At the r²SCAN+U level, Ag<sub>2</sub>MnCl<sub>6</sub> [#14] shows an Ag 4d orbital occupancy per atom of 9.7, an occupied Ag 4d band center relative to the Fermi level of -2.78 eV, a Mn 3d orbital occupancy per atom of 5.1, an occupied Mn 3d band center relative to the Fermi level of -4.34 eV, a Cl 3p orbital occupancy per atom of 5.5 and an occupied Cl 3p band center relative to the Fermi level of -2.84 eV.